* e + TiOI → I + TiO+ + 2e (dissociative ionization, gas phase): B2GP-PLYP-D3(BJ)//ωB97X-D3(BJ) (remark: not checked against measurements) thermochemical threshold energy at 0 K 10.14 eV
* borophosphosilicate glass with a 3:2:14 molar ratio of boron to phosphorus to silicon (model composition Si₂₈B₆P₄O₇₅), one CH4 molecule: transition-state theory on r2SCAN+rVV10 (remark: not checked against measurements; the glass is a bond-switching model; uncertain by an order of magnitude or more; a real film may be far more permeable; in some cells counted from a lower form of the glass, or the gas only turns or shifts at the saddle) log10 of the permeability in mol/(m s Pa) (dilute gas, 25 °C, median over 5 cells) -38.5, log10 of the permeability in mol/(m s Pa) (dilute gas, 200 °C, median over 5 cells) -29.8, log10 of the permeability in mol/(m s Pa) (dilute gas, 400 °C, median over 5 cells) -25.3, log10 of the permeability in mol/(m s Pa) (dilute gas, 900 °C, median over 5 cells) -20.7
* ScAl₃ [Pm3̄m, #221], aluminum self-interstitial (Alᵢ), non-split, open-site interstitial, lowest E_f of those found: r2SCAN relaxation volume (108-site supercell) 25.9 Å³
* [Ru(C₂H₄NO₂)(H₂O)₄]²⁺(aq), octahedral, doublet, ligand bound by 1 amine N and 1 carboxyl O; ligand, in any protonation state: glycinate: ωB97M-V/SMD//B3LYP-D4 with 12 explicit outer waters total intrinsic atomic orbital charge on the outer waters 0.61 e
* elementary step WOF* + * → WF* + O* on tetragonal WSi₂(112) with Si termination: harmonic transition-state theory on rev-vdW-DF2 (remark: this method missed its lab check on barriers) log10 of the forward rate constant in s⁻¹ (200 °C) -0.2, log10 of the forward rate constant in s⁻¹ (300 °C) 2.2, log10 of the forward rate constant in s⁻¹ (400 °C) 3.8
* an interstitial O2 molecule in amorphous In-Ga-Zn oxide (In:Ga:Zn = 4:2:3), at a site beside a void where it rests at charge 0 as a triplet O2 molecule, with O bonded to no metal, and O bonded to In at 2.59 Å, Fermi level at the conduction band minimum, against O2 gas: HISS (remark: a learned potential made the glass; not checked against measurements, and a related check on crystals missed; without dispersion; one site in one model; includes a lasting rearrangement of the glass) formation energy (charge -1) -0.33 eV
* aqueous-phase rupture of the Si–O linkage in Si(OSiH₃)(OH)₂-OSiH₃, a cluster mimicking SiO₂, by OH⁻ in the presence of N(CH₃)₄⁺, associative mechanism, 3 additional explicit waters, preformed etchant complex at 1 mol/L: ωB97M-V/SMD//B3LYP-D4 (remark: this method missed its lab check) Gibbs energy barrier at 25 °C (largest rise from the reactants or any minimum reached first) 57.5 kJ/mol, log10 of the Eyring rate per bond in s⁻¹ (25 °C, 1 mol/L of preassociated etchant) 2.7
* tetragonal (P42/nmc) Hf0.5Zr0.5O2 with La on 6.25% of the cation sites and compensating vacancies on 1.56% of the O sites, clamped to the polar phase's (111) plane at 0% biaxial strain, in its own lowest orientation, one quasi-random Hf15Zr15La2O63 cell: r2SCAN (remark: the same calculation in r2SCAN+rVV10 missed its lab check; the tetragonal cell is distorted, and is tetragonal only on average) energy relative to the polar Pca21 film 18.9 meV per formula unit